TiN(111) with the next layer's N sites all occupied by O, H on one in three O, and the product of MoO2Br2 reacting at O-H* to give O-MoO2Br* and HBr, reaction MoO2Br* + H2 → MoHO2* + HBr, lateral cell area: 0.93 nm²
functional: r2SCAN+rVV10
remark: a structure isn't fully relaxed
dTS(H–Br) of the bond formed in the reaction: 1.48 Å
dTS(Mo–H) of the bond formed in the reaction: 1.76 Å
H-H distance at the transition state, for a bond that the reaction breaks: 1.46 Å
lower bound on the imaginary frequency along the reaction coordinate at the transition state: 611 cm-1

Si0.5Ge0.5(100) with Si–Ge dimers each carrying OH on the Si and H on the Ge, the OH alternating sides along the row, reaction O-[C3H9Si]* + MoCl5 → O-MoCl4* + [C3H9Si]Cl at a full inhibitor layer of (dimethylamino)trimethylsilane (bound by SiMe3(NMe2) + H* → SiC3H9* + C2H7N; 3.3 per nm²), lateral cell area: 1.22 nm²
functional: rev-vdW-DF2//r2SCAN+rVV10
remark: not checked against measurements; a higher saddle may lie on the way; an electron may have moved between the precursor and the surface; from a constrained structure, not a true saddle; one random arrangement of the alloy
ETS − E(separated reactants): 3.10 eV
activation barrier relative to the adsorbed state: 3.79 eV

methylated amorphous SiO2 as a model for SiOCH, with 2.8 Si–CH3 nm⁻² and 1.4 OH nm⁻², reaction O-[C3H9Si]* + Cu(hfac)2 → O-Cu(hfac)* + [C3H9Si]hfac (Cu(hfac)2 = bis(hexafluoroacetylacetonato)copper) at a full inhibitor layer of (dimethylamino)trimethylsilane (bound by SiMe3(NMe2) + H* → SiC3H9* + C2H7N; 0.7 per nm²), 1.45 nm² slab cell, gas phase at 10 Pa
functional: transition-state theory on r2SCAN+rVV10
remark: not checked against measurements; an unconfirmed saddle; crowded by its periodic images; one patch of a glass that a learned potential made; the slab may have a lower form; with estimated vibrations
log10 of the pre-exponential factor for the reaction from the adsorbed state in s⁻¹ at 250 °C: 12.3
common logarithm of the forward reaction rate coefficient (per second, from the adsorbed state) at 250 °C: -6.7

Ru(0001)-(2×2)-O (0.25 ML, hcp sites), reaction Hf(OtBu)4 → C16H35HfO4* + H* (by C-H scission, on the surface's metal atoms; Hf(OtBu)4 = tetrakis(tert-butoxo)hafnium), 1.76 nm² slab cell, gas phase at 10 Pa
functional: transition-state theory on rev-vdW-DF2//r2SCAN+rVV10
remark: this method missed its lab check on sticking probabilities; includes a rearrangement of the surface; with estimated vibrations
Arrhenius activation energy of the reaction from the adsorbed state at 250 °C: 0.39 eV
common logarithm of the forward reaction rate coefficient (per second, from the adsorbed state) at 250 °C: 8.9

clean tungsten (110) surface, reaction [C4H9S]* + SiH3(NSi2H6) → NSi2H6* + [C4H9S]SiH3 at a full inhibitor layer of butanethiol (bound by BuSH → C4H9S* + ½ H2; 6.1 per nm²), less one molecule per cell,, 1.48 nm² slab cell, gas phase at 10 Pa
functional: transition-state theory on rev-vdW-DF2//r2SCAN+rVV10
remark: not checked against measurements; from a constrained structure, not a true saddle; its electronic state is in doubt; other bonds change too; the reference layer relaxed to a lower form; the top may be a constrained point on the way into the layer; with estimated vibrations
log10(net TOF / s⁻¹) at 150 °C, without competing reactions: -12.2
log10(net TOF / s⁻¹) at 250 °C, without competing reactions: -9.9
log10(net TOF / s⁻¹) at 350 °C, without competing reactions: -8.2

Cl-covered Cu(100) (θ = 0.5 ML, fourfold hollow, c(2×2)), reaction Ru(tmm)(CO)3 → C7H5O3Ru* + H* (by C-H scission, on the surface's metal atoms; Ru(tmm)(CO)3 = tricarbonyl(trimethylenemethane)ruthenium), 1.01 nm² slab cell, gas phase at 10 Pa
functional: transition-state theory on optB88-vdW//r2SCAN+rVV10
remark: r2SCAN+rVV10 missed its lab check on sticking probabilities; a higher saddle may lie on the way; assumes that the H is carried off; with estimated vibrations
log10(net TOF / s⁻¹) at 150 °C, without competing reactions: -24.0
log10(net TOF / s⁻¹) at 250 °C, without competing reactions: -19.6
log10(net TOF / s⁻¹) at 350 °C, without competing reactions: -16.5
log10(net TOF / s⁻¹) at 450 °C, without competing reactions: -14.3

hydroxylated hexagonal La2O3(0001), with 10.0 OH per nm², reaction HfCl4 → HfCl3* + Cl* at a full inhibitor layer of aniline (bound by aniline + OH* → C6H6N* + H2O; 3.3 per nm²), less one molecule per cell,, 1.20 nm² cell
functional: rev-vdW-DF2//r2SCAN+rVV10
remark: not checked against measurements; other bonds change too; the inhibitors move aside, over an unknown barrier; the slab has a lower form; the surface has many forms, and lower ones may exist
ΔEr for forming the adsorbed products from the non-interacting reactants: -1.90 eV

amorphous HfO2 (6.7 OH·nm⁻²) following chemisorption of Mo(cht)(CO)3 as Mo(cht)(CO)2* + CO, reaction Mo(cht)(CO)2* + H2 → Mo(cht)(CO)(H2)* + CO (with further changes of bonds), lateral cell area: 1.19 nm²
functional: optB88-vdW//r2SCAN+rVV10
remark: not checked against measurements; one patch of a glass that a learned potential made; other bonds change too; the precursor's own reaction is doubtful; the reference surface relaxed to a lower form; the surface rearranged as it relaxed
net reaction energy with reactants and products at infinite separation: 1.50 eV
energy required to desorb the gaseous product: 0.06 eV

a-Ta2O5 (4.7 OH/nm²), (1,3-cyclohexadiene)(p-cymene)ruthenium adsorbed, 1.27 nm² slab cell, gas phase at 10 Pa
functional: transition-state theory on rev-vdW-DF2//r2SCAN+rVV10
remark: not checked against measurements; one patch of a glass that a learned potential made; the slab has a lower form
log10 of the equilibrium fractional coverage of the molecular (non-dissociated) precursor state at 250 °C, ignoring its reactions: -4.6

clean platinum (111) surface, reaction [C5H4N]* + MoCl5 → Cl* + [C5H4N]MoCl4* at a full inhibitor layer of pyridine (bound by pyridine → C5H4N* + ½ H2; 4.2 per nm²), lateral cell area: 1.67 nm²
functional: optB88-vdW//r2SCAN+rVV10
remark: not checked against measurements; from a constrained structure, not a true saddle
ETS − E(separated reactants): -0.38 eV

H-passivated Si(110) with a single H bonded to every outermost Si atom, reaction Si-H* + MoOCl4 → Si-MoOCl3* + HCl, lateral cell area: 1.25 nm²
functional: rev-vdW-DF2//r2SCAN+rVV10
remark: not checked against measurements
ΔEr for forming the adsorbed products from the non-interacting reactants: 0.44 eV
net reaction energy with reactants and products at infinite separation: 0.66 eV
overall energy change from isolated reactants to isolated products (with annealing of the surface): 0.42 eV
energy required to desorb the gaseous product: 0.21 eV

wurtzite-structure (B4) CoO(0001) with 5.7 bridging OH per nm², standing in for the native oxide of cobalt, reaction HfCp2Me2 → Hf(C5H5)2Me* + Me* (HfCp2Me2 = bis(cyclopentadienyl)dimethylhafnium), 1.40 nm² slab cell, gas phase at 10 Pa
functional: transition-state theory on rev-vdW-DF2//r2SCAN+rVV10
remark: this method missed its lab check on sticking probabilities; a lower path may exist; this method nearly closes the oxide's gap
common logarithm of the forward reaction rate coefficient (per second, from the adsorbed state) at 250 °C: 8.2

clean molybdenum (110) surface, reaction MoO2Cl2 → MoO2Cl* + Cl* at a full inhibitor layer of phenylphosphonic acid (bound by PhPO3H2 → PC6H6O3* + ½ H2; 2.0 per nm²), lateral cell area: 1.54 nm²
functional: r2SCAN+rVV10
remark: not checked against measurements; other bonds change too
ΔEr for forming the adsorbed products from the non-interacting reactants: -2.07 eV

amorphous Si3N4 with 4.3 NH2 and 4.3 NH per nm², carrying the product of N-H* + Ru(EtCp)(NC4H4) → N-Ru(EtCp)* + pyrrole, reaction Ru(EtCp)* + H2 → RuH* + EtCpH, 1.16 nm² slab cell, gas phase at 10 Pa
functional: transition-state theory on r2SCAN+rVV10
remark: not checked against measurements; a lower path may exist; its edge-sharing tetrahedra may be unusually reactive; one patch of a glass that a learned potential made; the precursor's own reaction is doubtful; the saddle covers only part of the step; the slab has a lower form; with estimated vibrations
log10 of the pre-exponential factor for the reaction from the adsorbed state in s⁻¹ at 250 °C: 10.4
common logarithm of the forward reaction rate coefficient (per second, from the adsorbed state) at 250 °C: 2.8

bare TiSi2(001) in the C54 phase, MoO2Cl2 adsorbed on a full inhibitor layer of bis(dimethylamino)dimethylsilane (bound by SiMe2(NMe2)2 → SiC4H12N* + C2H6N*; 1.3 per nm²), lateral cell area: 1.57 nm²
functional: optB88-vdW//r2SCAN+rVV10
remark: not checked against measurements; includes a rearrangement of the surface; the slab has a lower form
adsorption energy for molecular (undissociated) adsorption, negative if favourable: -4.63 eV

bare Cu(111) against amorphous Si3N4 having 4.3 NH2 and 4.3 NH sites per nm², initial uptake of bis(acetylacetonato)dioxomolybdenum with no inhibitor, precursor partial pressure 10 Pa
functional: transition-state theory on r2SCAN+rVV10 (no better than guessing on published processes)
remark: this method missed its lab check on sticking probabilities; first steps on ideal surfaces, not a film's selectivity; one patch of a glass that a learned potential made; the slab has a lower form; this approach missed its lab check on selectivity; uptake on Cu(111) may be too high; uptake on Si3N4 may be too low
log10 of the uptake rate ratio of Cu(111) to Si3N4 at 150 °C: 1.2
log10 of the uptake rate ratio of Cu(111) to Si3N4 at 250 °C: 2.2
log10 of the uptake rate ratio of Cu(111) to Si3N4 at 350 °C: 3.0

amorphous Al2O3 with 7.2 OH per nm², carrying the product of O-H* + Ru(acac)2(CO)2 → O-Ru(acac)(CO)2* + Hacac, reaction Ru(acac)(CO)2* + H2 → RuH(CO)2* + Hacac, 2.22 nm² slab cell, gas phase at 10 Pa
functional: transition-state theory on optB88-vdW//r2SCAN+rVV10
remark: not checked against measurements; one patch of a glass that a learned potential made; the slab has a lower form
Arrhenius activation energy of the reaction from the adsorbed state at 250 °C: 0.92 eV
common logarithm of the forward reaction rate coefficient (per second, from the adsorbed state) at 250 °C: 3.9
log10(k_rev/s⁻¹) at 250 °C: 6.2
−kB d ln k_des/d(1/T) of the gaseous product at 250 °C: 0.95 eV
log10 of the first-order rate constant for desorption of the gaseous product in s⁻¹ at 250 °C: 9.3
log10 of the reaction probability at 250 °C: -6.7

hydroxylated m-ZrO2(-111) with 4.5 nm⁻² bridging OH, after O-H* + MoOF4 → O-MoOF3* + HF, reaction MoOF3* + H2 → MoHOF2* + HF, lateral cell area: 1.33 nm²
functional: HSE06-D3(BJ)//r2SCAN+rVV10
remark: not checked against measurements; the saddle may be that of another motion
ETS − E(separated reactants): 0.98 eV

4H-SiC(0001) with 1 ML of H (one atop each surface Si), reaction Si-H* + Hf(MeCp)2Me(OMe) → Si-Hf(MeCp)2(OMe)* + CH4 (Hf(MeCp)2Me(OMe) = methoxo(methyl)bis(methylcyclopentadienyl)hafnium), 0.98 nm² slab cell, gas phase at 10 Pa
functional: transition-state theory on rev-vdW-DF2//r2SCAN+rVV10
remark: this method missed its lab check on sticking probabilities; a lower path may exist; on the hexagonally stacked one of this polytype's two terraces
log10(net TOF / s⁻¹) at 150 °C, without competing reactions: -23.3
log10(net TOF / s⁻¹) at 250 °C, without competing reactions: -19.3
log10(net TOF / s⁻¹) at 350 °C, without competing reactions: -16.6
log10(net TOF / s⁻¹) at 450 °C, without competing reactions: -14.6

Ru(0001) surface covered by disordered RuO2 with 3.8 OH/nm² (Ru native-oxide model), reaction HfCl4 → HfCl3* + Cl* at a full inhibitor layer of pyridine (bound by pyridine → pyridine*; 1.9 per nm²), 1.57 nm² slab cell, gas phase at 10 Pa
functional: transition-state theory on rev-vdW-DF2//r2SCAN+rVV10
remark: not checked against measurements; an upper limit; its electronic state is in doubt; one patch of a glass that a learned potential made; the reference layer relaxed to a lower form; with estimated vibrations
log10(net TOF / s⁻¹) at 150 °C, without competing reactions: 4.2
log10(net TOF / s⁻¹) at 250 °C, without competing reactions: 4.1
log10(net TOF / s⁻¹) at 350 °C, without competing reactions: 4.0

AlN(0001), with NH2 on three in four of the top Al atoms and NH3 on the rest, carrying the product of Ru(PhEt)(Et-chd) → Ru(PhEt)* + Et-chd, H2 adsorbed, lateral cell area: 1.00 nm²
functional: transition-state theory on optB88-vdW//r2SCAN+rVV10
remark: not checked against measurements; includes a rearrangement of the surface; the polar slab has an unscreened field; the precursor's own reaction is doubtful
Arrhenius desorption activation energy of the intact molecule at 250 °C: 0.05 eV
log10 of the first-order rate constant for molecular desorption in s⁻¹ at 150 °C: 11.6
log10 of the first-order rate constant for molecular desorption in s⁻¹ at 250 °C: 11.7
log10 of the first-order rate constant for molecular desorption in s⁻¹ at 350 °C: 11.8
log10 of the first-order rate constant for molecular desorption in s⁻¹ at 450 °C: 11.8

Ge(100)-(2×1) with H-Ge-Ge-H surface dimers (one H per dimer atom), reaction Ge-H* + HfCl4 → Ge-HfCl3* + HCl, lateral cell area: 1.28 nm²
functional: optB88-vdW//r2SCAN+rVV10
remark: r2SCAN+rVV10 missed its lab check on barriers
activation barrier relative to the adsorbed state: 1.46 eV
ETS − E(separated reactants): 0.83 eV

amorphous Si2N2O surface terminated with 1.7 NH2, 3.4 OH and 3.4 NH groups per nm², reaction O-[C3H9Si]* + Ru(EtCp)2 → O-Ru(EtCp)* + [C3H9Si]EtCp (Ru(EtCp)2 = bis(ethylcyclopentadienyl)ruthenium) at a full inhibitor layer of (dimethylamino)trimethylsilane (bound by SiMe3(NMe2) + H* → SiC3H9* + C2H7N; 2.5 per nm²), less one molecule per cell,, 1.18 nm² slab cell, gas phase at 10 Pa
functional: transition-state theory on optB88-vdW//r2SCAN+rVV10
remark: not checked against measurements; a higher saddle may lie on the way; from a constrained structure, not a true saddle; its edge-sharing tetrahedra may be unusually reactive; one patch of a glass that a learned potential made; the slab has a lower form; with estimated vibrations
log10(net TOF / s⁻¹) at 150 °C, without competing reactions: -36.5
log10(net TOF / s⁻¹) at 250 °C, without competing reactions: -29.8
log10(net TOF / s⁻¹) at 350 °C, without competing reactions: -25.2

hydroxylated wurtzite ZnO(0001), with 5.6 bridging OH per nm², reaction O-[C3H9Si]* + MoO2Cl2 → O-MoOCl2(O[C3H9Si])* at a full inhibitor layer of (dimethylamino)trimethylsilane (bound by SiMe3(NMe2) + H* → SiC3H9* + C2H7N; 2.8 per nm²), 1.44 nm² cell, gas at 10 Pa
functional: transition-state theory on r2SCAN+rVV10
remark: not checked against measurements; from a constrained structure, not a true saddle; other bonds change too; the polar slab has an unscreened field; the top may be a constrained point on the way into the layer; with estimated vibrations
Arrhenius activation energy of the reaction from the adsorbed state at 400 °C: 0.92 eV
log10 of the pre-exponential factor for the reaction from the adsorbed state in s⁻¹ at 400 °C: 11.2
common logarithm of the forward reaction rate coefficient (per second, from the adsorbed state) at 400 °C: 4.3
log10(k_rev/s⁻¹) at 400 °C: -3.4
log10 of the reaction probability at 400 °C: -11.1